Formula & Space group & Theory & Remark & Heat of formation [eV per atom] \\
\hline
CsLiZnF6 & P312 & r2SCAN+D3(BJ)-ATM & - & -2.17 \\
Ti4MoCu3 & P4/mmm & DFT (PBEsol) & - & -0.09 \\
N4 Ti1 Zr3 & Pmmm & HSE06 hybrid DFT & doubtful: it includes the strain energy of another functional's geometry & -1.80 \\
CaRu2S6 & P-31m & HSE06 hybrid DFT & - & -0.70 \\